Simulation summary

Compound & Symmetry & Case & Functional & Remark & Result \\
\hline
monoclinic Cu$_{5}$Sn$_{2}$S$_{7}$ & C2 & relaxed using the r2SCAN functional, b the shortest axis and a the longest & r2SCAN + spin-orbit coupling + Boltzmann transport with a constant mean free path & the same calculation in r2SCAN missed its lab check & ordinary weak-field Hall coefficient at 295 K (negative if electron-like) (averaged over directions) 12.1 ×10⁻¹⁰ m³/C \\
orthorhombic YAlGe & Cmcm & r2SCAN-optimized geometry with lattice parameters a < c < b & r2SCAN + spin-orbit coupling + Boltzmann transport with a constant relaxation time & the same calculation in r2SCAN missed its lab check on Hall coefficients for a constant mean free path; a component's sign depends on the scattering that is assumed; so anisotropic that a polycrystal's value can lie far from the mean & ordinary weak-field Hall coefficient at 295 K (negative if electron-like) (field along a) -1.04 ×10⁻¹⁰ m³/C; ordinary weak-field Hall coefficient at 295 K (negative if electron-like) (field along b) -3.86 ×10⁻¹⁰ m³/C; ordinary weak-field Hall coefficient at 295 K (negative if electron-like) (field along c) 7.01 ×10⁻¹⁰ m³/C; ordinary weak-field Hall coefficient at 295 K (negative if electron-like) (averaged over directions) 0.704 ×10⁻¹⁰ m³/C \\
cubic LiMg$_{2}$Tl & Fm$\bar{3}$m & relaxed using the r2SCAN functional & PBEsol + Boltzmann transport with a constant mean free path & the same calculation in r2SCAN missed its lab check; the lattice has imaginary phonons at 295 K in one or more functionals & ordinary weak-field Hall coefficient at 295 K (negative if electron-like) -0.499 ×10⁻¹⁰ m³/C \\
hexagonal Ta$_{6}$Ga$_{5}$ & P6$_{3}$/mmc & relaxed using the r2SCAN functional & r2SCAN + Boltzmann transport with a constant mean free path & this method missed its lab check & ordinary weak-field Hall coefficient at 295 K (negative if electron-like) (field along a) 6.83 ×10⁻¹⁰ m³/C; ordinary weak-field Hall coefficient at 295 K (negative if electron-like) (field along c) 7.87 ×10⁻¹⁰ m³/C; ordinary weak-field Hall coefficient at 295 K (negative if electron-like) (averaged over directions) 7.18 ×10⁻¹⁰ m³/C \\